Task: estimate the rev-vdW-DF2 result for Ir(CH2CHCCH2) adsorbed on Ir(111).
Answer: shortest bond from adsorbate Ir to surface Ir 2.47 Å, shortest bond from adsorbate C to surface Ir 1.98 Å, longest C-C bond length within the adsorbate 1.48 Å and longest Ir-C bond length within the adsorbate 2.15 Å